Calculated properties

## La₅Au₂Ge₂ (space group Cmce)
r2SCAN results
intraband plasma frequency: 2.05 eV
vF,rms: 2.42 ×10⁵ m/s
product of electrical resistivity ρ and carrier mean free path λ: 30.7 ×10⁻¹⁶ Ω m²
lowest plasma frequency ωp: 1.74 eV
largest principal plasma frequency: 2.25 eV
resistivity–mean free path product along the best axis: 26.9 ×10⁻¹⁶ Ω m²

## Ba₂AgZn₄Ga₃ (space group P4̄m2)
r2SCAN results
intraband plasma frequency: 4.16 eV
vF,rms: 6.21 ×10⁵ m/s
product of electrical resistivity ρ and carrier mean free path λ: 18.6 ×10⁻¹⁶ Ω m²
lowest plasma frequency ωp: 3.10 eV
largest principal plasma frequency: 4.60 eV
resistivity–mean free path product along the best axis: 15.2 ×10⁻¹⁶ Ω m²

## CaMnFeSi₂ (space group I4̄m2)
r2SCAN results
intraband plasma frequency: 2.17 eV
vF,rms: 2.60 ×10⁵ m/s
product of electrical resistivity ρ and carrier mean free path λ: 28.3 ×10⁻¹⁶ Ω m²
lowest plasma frequency ωp: 1.88 eV
largest principal plasma frequency: 2.30 eV
resistivity–mean free path product along the best axis: 25.2 ×10⁻¹⁶ Ω m²

## LaPdSb2 (space group P4/nmm)
r²SCAN+rVV10 results
intraband plasma frequency: 3.59 eV
vF,rms: 4.15 ×10⁵ m/s
product of electrical resistivity ρ and carrier mean free path λ: 18.4 ×10⁻¹⁶ Ω m²
lowest plasma frequency ωp: 1.91 eV
largest principal plasma frequency: 4.18 eV
resistivity–mean free path product along the best axis: 13.9 ×10⁻¹⁶ Ω m²

## Tc₃Pd (space group P6₃/mmc)
r2SCAN results
intraband plasma frequency: 5.55 eV
vF,rms: 6.74 ×10⁵ m/s
product of electrical resistivity ρ and carrier mean free path λ: 11.4 ×10⁻¹⁶ Ω m²
lowest plasma frequency ωp: 5.05 eV
largest principal plasma frequency: 6.43 eV
resistivity–mean free path product along the best axis: 8.42 ×10⁻¹⁶ Ω m²

## YCoGe (space group Pnma)
r2SCAN results
intraband plasma frequency: 1.64 eV
vF,rms: 2.01 ×10⁵ m/s
product of electrical resistivity ρ and carrier mean free path λ: 41.6 ×10⁻¹⁶ Ω m²
lowest plasma frequency ωp: 1.34 eV
largest principal plasma frequency: 2.00 eV
resistivity–mean free path product along the best axis: 31.5 ×10⁻¹⁶ Ω m²

## Ag7Zn5Sn (space group Imm2)
r2SCAN results
intraband plasma frequency: 4.84 eV
vF,rms: 7.70 ×10⁵ m/s
product of electrical resistivity ρ and carrier mean free path λ: 17.2 ×10⁻¹⁶ Ω m²
lowest plasma frequency ωp: 4.58 eV
largest principal plasma frequency: 5.20 eV
resistivity–mean free path product along the best axis: 15.2 ×10⁻¹⁶ Ω m²

## HfPt (space group Pnma)
r2SCAN results
intraband plasma frequency: 3.30 eV
vF,rms: 3.62 ×10⁵ m/s
product of electrical resistivity ρ and carrier mean free path λ: 17.8 ×10⁻¹⁶ Ω m²
lowest plasma frequency ωp: 3.08 eV
largest principal plasma frequency: 3.63 eV
resistivity–mean free path product along the best axis: 15.7 ×10⁻¹⁶ Ω m²

## NiCuSi (space group P6₃/mmc)
r2SCAN results
intraband plasma frequency: 6.62 eV
vF,rms: 9.08 ×10⁵ m/s
product of electrical resistivity ρ and carrier mean free path λ: 10.3 ×10⁻¹⁶ Ω m²
lowest plasma frequency ωp: 5.54 eV
largest principal plasma frequency: 7.10 eV
resistivity–mean free path product along the best axis: 9.10 ×10⁻¹⁶ Ω m²

## Sc₄IrZn₃ (space group P4/mmm)
r2SCAN results
intraband plasma frequency: 4.47 eV
vF,rms: 4.65 ×10⁵ m/s
product of electrical resistivity ρ and carrier mean free path λ: 12.2 ×10⁻¹⁶ Ω m²
lowest plasma frequency ωp: 4.09 eV
largest principal plasma frequency: 4.64 eV
resistivity–mean free path product along the best axis: 11.5 ×10⁻¹⁶ Ω m²

## Co5RhAl6 (space group Cmmm)
r2SCAN results
intraband plasma frequency: 3.56 eV
vF,rms: 5.58 ×10⁵ m/s
product of electrical resistivity ρ and carrier mean free path λ: 24.2 ×10⁻¹⁶ Ω m²
lowest plasma frequency ωp: 2.93 eV
largest principal plasma frequency: 3.86 eV
resistivity–mean free path product along the best axis: 20.9 ×10⁻¹⁶ Ω m²

## SmRu₂CP (space group Cmcm)
r2SCAN results
intraband plasma frequency: 3.06 eV
vF,rms: 4.24 ×10⁵ m/s
product of electrical resistivity ρ and carrier mean free path λ: 23.7 ×10⁻¹⁶ Ω m²
lowest plasma frequency ωp: 2.24 eV
largest principal plasma frequency: 3.86 eV
resistivity–mean free path product along the best axis: 15.5 ×10⁻¹⁶ Ω m²

## CoPd9Pt2 (space group P4/mmm)
r2SCAN results
intraband plasma frequency: 5.19 eV
vF,rms: 3.78 ×10⁵ m/s
product of electrical resistivity ρ and carrier mean free path λ: 9.14 ×10⁻¹⁶ Ω m²
lowest plasma frequency ωp: 4.63 eV
largest principal plasma frequency: 5.45 eV
resistivity–mean free path product along the best axis: 8.20 ×10⁻¹⁶ Ω m²

## Rh₄Pd₅Ge₄ (space group I4/m)
r2SCAN results
intraband plasma frequency: 3.24 eV
vF,rms: 3.12 ×10⁵ m/s
product of electrical resistivity ρ and carrier mean free path λ: 16.1 ×10⁻¹⁶ Ω m²
lowest plasma frequency ωp: 2.90 eV
largest principal plasma frequency: 3.85 eV
resistivity–mean free path product along the best axis: 11.5 ×10⁻¹⁶ Ω m²

## TaWZn₄ (space group F4̄3m)
r2SCAN results
intraband plasma frequency: 3.55 eV
vF,rms: 4.52 ×10⁵ m/s
product of electrical resistivity ρ and carrier mean free path λ: 19.0 ×10⁻¹⁶ Ω m²

## La₅RhAu₂N (space group Cmc2₁)
r2SCAN results
intraband plasma frequency: 1.62 eV
vF,rms: 2.17 ×10⁵ m/s
product of electrical resistivity ρ and carrier mean free path λ: 45.7 ×10⁻¹⁶ Ω m²
lowest plasma frequency ωp: 1.24 eV
largest principal plasma frequency: 1.82 eV
resistivity–mean free path product along the best axis: 36.5 ×10⁻¹⁶ Ω m²